Simulation summary

amorphous mixed oxide of indium, gallium and zinc in the atomic proportions 10:1:1, O atom (neighbours Ga at 1.88 Å (which has 4 O), In at 2.05 Å (5 O), Zn at 2.18 Å (5 O), In at 2.22 Å (6 O)), undefected host, quenched structure no. 4; HSE06 ΔSCF on r2SCAN geometries (remark: not checked against measurements; a learned potential made the glass); O 1s BE shift vs. mean O BE of the defect-free film 0.16 eV
alpha-Al2O3 (space group R-3c), Si on Al's site next to a vacancy of Al, charge -2, atom: O with 3 Al at 1.76 to 1.84 Å, 2.1 Å from the defect; r2SCAN ΔSCF (remark: such values missed their lab check); O 1s core-electron binding energy shift (ΔCEBE) relative to the pristine lattice -1.68 eV; O 1s initial-state CLS vs. defect-free bulk -1.87 eV; screening contribution to the O 1s binding-energy shift with respect to the pristine crystal 0.19 eV
clean AlN(10-10), Mo atom (bonded to 2 O and 2 Cl, and to N of the surface) of intact adsorbed MoO2Cl2, at a coverage of 1.08/nm²; PBEsol ΔSCF on r2SCAN+rVV10 geometries (remark: its lab check passed, but had no case like this; partly dissociated, with a bond stretched by over 18%; its calibration, in a metal, may not carry over; at best metastable, as a reacted form is lower; less sure, as electrons probably drifted into a level that the hole pulls down; functionals disagree widely; less sure for a transition metal in a compound); Mo 3d5/2 core-level binding energy (CLBE, from the surface's pre-adsorption vacuum level, aligned to one measured peak) 236.52 eV
N diffusion along the Σ5 (310)[001] symmetric tilt grain boundary in bcc Mo; r²SCAN (remark: this method missed its lab check); segregation energy from the energetically most favorable site in bulk molybdenum (negative if exothermic) -1.88 eV